Calculated properties

| Crystal | System | Method | Remark | Result |
|---|---|---|---|---|
| (0001) Al0.25Ga0.75N capped with Al2O3 | Al atom (bonded to 5 O at 1.77 to 1.99 Å; 2.1 Å from the defect's centre; 1.9 Å into the amorphous Al2O3 from the interface at the Ga face (0001) of Al0.25Ga0.75N) at an O vacancy (charge +2; 0.8 Å into the amorphous Al2O3 from the interface at the Ga face (0001) of Al0.25Ga0.75N) in a stack | HSE06 ΔSCF | atoms' shifts narrowly missed their lab check; one small model of the interface; the glass has partly ordered; the frozen core made Al's shifts 12% off in test molecules | change in the same atom's Al 2p binding energy on introducing the defect 1.22 eV |
| aluminum nitride (AlN) | C interstitial (C_{i}), charge +2, atom: Al with 4 N at 1.87 to 2.18 Å, 1 C at 1.92 Å and 3 Al at 2.63 to 2.64 Å, 1.9 Å from the defect | HSE06 ΔSCF on r²SCAN geometries | such values missed their lab check, which had only other elements | Al 2p core-level shift relative to the perfect crystal 1.11 eV |